Simulation summary

gaseous VCl3(OSiMe3)⁺, cation of: trichloro(trimethylsiloxo)vanadium | ωB97M-V//ωB97X-D3(BJ) | GS spin multiplicity: 1
gaseous Ir(PF3)4 | ωB97M-V//ωB97X-D3(BJ) | GS spin multiplicity: 2
gaseous Ni(NH2)Cl | ωB97M-V//ωB97X-D3(BJ) | GS spin multiplicity: 3
gaseous MoCl2F3 | ωB97M-V//ωB97X-D3(BJ) | GS spin multiplicity: 2
gaseous V(SMe)4⁻, anion of: tetrakis(methanethiolato)vanadium | ωB97M-V//ωB97X-D3(BJ) | GS spin multiplicity: 3
gaseous V(NH2NH)Cl3 | ωB97M-V//ωB97X-D3(BJ) | GS spin multiplicity: 2
gaseous Cu(acac)(thf)⁺, cation of: (acetylacetonato)(tetrahydrofuran)copper | ωB97M-V//ωB97X-D3(BJ) | GS spin multiplicity: 2
gaseous RhCl2F4 | ωB97M-V//ωB97X-D3(BJ) (remark: a species has a lower, rearranged form) | GS spin multiplicity: 4